Fe2PtNi (Cmmm)
functional: PBEsol
DOS within ~0.4 eV of EF: 0.794 states/eV per atom
near-EF spin polarization: -33.73 %
largest atomic spin magnetic moment: 2.712 Bohr magnetons

zinc-blende GdO
functional: r2SCAN
DOS within ~0.4 eV of EF: 0.288 states/eV per atom
near-EF spin polarization: 69.54 %
largest atomic spin magnetic moment: 7.008 Bohr magnetons

Pt10In2AsP (Pmmm), neutral As-on-In antisite, 28-atom cell
functional: LDA
DOS within ~0.4 eV of EF: 0.313 states/eV per atom

CuAl (P-6m2)
functional: PW91
DOS within ~0.4 eV of EF: 0.251 states/eV per atom

VNbO4 (I41md), substitutional W on the Nb site (W_Nb), 25% W
functional: r2SCAN
DOS within ~0.4 eV of EF: 0.239 states/eV per atom
near-EF spin polarization: 92.34 %
total magnetic moment per cell: 9 Bohr magnetons
largest atomic spin magnetic moment: 1.607 Bohr magnetons

Ni6CuAgAl8 (Cmmm)
functional: r2SCAN
DOS within ~0.4 eV of EF: 0.306 states/eV per atom

ordered In2Sc0.5Al0.5AsN2 (P3m1)
functional: PBEsol
DOS within ~0.4 eV of EF: 0.239 states/eV per atom
ΔE_mix vs. P3m1 In4ScAlN6 and P3m1 In4ScAlAs6: 212.5 meV atom⁻¹

HfNbN2 (P3m1)
functional: PBEsol
DOS within ~0.4 eV of EF: 0.348 states/eV per atom

Sr2RuFeO6 (Fm-3m), N substituting for O, 8.33% N
functional: PBE
remark: not the ground state; doubtful
DOS within ~0.4 eV of EF: 0.357 states/eV per atom
near-EF spin polarization: 26.20 %
total magnetic moment per cell: 8.941 Bohr magnetons
largest atomic spin magnetic moment: 3.649 Bohr magnetons

Heusler NbRu2Al, neutral Nb antisite on the Ru site (NbRu), 32-atom cell
functional: PBEsol
DOS within ~0.4 eV of EF: 0.355 states/eV per atom

Co4HfZrSi4 (P4/mmm), Ge substituting for Si (site 2 of 2), 12.5% Ge
functional: SCAN
DOS within ~0.4 eV of EF: 0.476 states/eV per atom

silver subfluoride (Ag2F), substitutional H on the F site (HF), 25% H
functional: LAK
remark: doubtful
DOS within ~0.4 eV of EF: 0.131 states/eV per atom

TaNbVN3 (P3m1), substitutional O on the N site (O_N) (next to 3 Nb and 3 V), 16.7% O
functional: PBE
DOS within ~0.4 eV of EF: 0.275 states/eV per atom
near-EF spin polarization: 32.24 %
total magnetic moment per cell: 0.632 Bohr magnetons
largest atomic spin magnetic moment: 0.548 Bohr magnetons

TiCoSi (Pnma)
functional: LDA
DOS within ~0.4 eV of EF: 0.796 states/eV per atom

ZrTiN2 (R-3m), neutral N vacancy (next to 6 Zr), 32-atom cell
functional: PBEsol
DOS within ~0.4 eV of EF: 0.372 states/eV per atom

PbSiGe2 (Pmm2)
functional: PBEsol
DOS within ~0.4 eV of EF: 0.113 states/eV per atom

Mg3Cu5 (C222)
functional: revPBE+D3(BJ)
DOS within ~0.4 eV of EF: 0.280 states/eV per atom

GeSiCSn (P3m1), neutral Sn vacancy (site 2 of 3), 36-atom cell
functional: PBEsol
DOS within ~0.4 eV of EF: 0.144 states/eV per atom

Ag5Pb2O6 (P-31m), neutral Pb monovacancy (VPb), 26-atom cell
functional: PBEsol
remark: doubtful
DOS within ~0.4 eV of EF: 0.432 states/eV per atom

ordered Si0.5Sn0.5 (P3m1), substitutional Bi on the Sn site (BiSn) (site 1 of 3), 1 in 12
functional: r2SCAN
remark: doubtful
DOS within ~0.4 eV of EF: 0.221 states/eV per atom

HfTh3Pd12 (P-3m1)
functional: r2SCAN
DOS within ~0.4 eV of EF: 0.209 states/eV per atom
ΔE_mix vs. P63/mmc ThPd3 and P63/mmc HfPd3: 8.534 meV atom⁻¹

Zr3Ag4Ge2 (P31m)
functional: WC
DOS within ~0.4 eV of EF: 0.483 states/eV per atom

body-centered tetragonal In, substitutional Cd (CdIn), 1 in 27
functional: PBEsol
DOS within ~0.4 eV of EF: 0.433 states/eV per atom

ordered SrNiSi0.5Ge0.5 (Pmm2), substitutional As on the Ge site (AsGe), 1 in 4
functional: BLYP
DOS within ~0.4 eV of EF: 0.777 states/eV per atom

δ3-MoN, substitutional S on the N site (SN) (site 2 of 2), 1 in 16
functional: PBE
DOS within ~0.4 eV of EF: 0.434 states/eV per atom

HfTa2NbC4 (Cmmm)
functional: revPBE
DOS within ~0.4 eV of EF: 0.304 states/eV per atom

ScTi3N4 (Pm-3m), substitutional In on the Ti site (InTi), 1 in 12
functional: revPBE
DOS within ~0.4 eV of EF: 0.373 states/eV per atom

SnWS2Se2, sheet
functional: PBE
remark: doubtful
DOS within ~0.4 eV of EF: 0.341 states/eV per atom

ordered Sn0.5Ge0.5 (Imm2), substitutional As on the Ge site (AsGe) (site 2 of 5), 20% As
functional: LDA
DOS within ~0.4 eV of EF: 0.281 states/eV per atom

Pb4C3Ge (P-4m2), neutral Pb monovacancy (VPb) (next to 4 C), 32-atom cell
functional: r²SCAN+SOC
remark: doubtful
DOS within ~0.4 eV of EF: 0.244 states/eV per atom

NbW2Si6 (C2/m), neutral O interstitial defect (O_i), 27-atom cell
functional: PBE
DOS within ~0.4 eV of EF: 0.248 states/eV per atom

ordered Hf0.25Zr0.75N (Pm-3m)
functional: r2SCAN
DOS within ~0.4 eV of EF: 0.321 states/eV per atom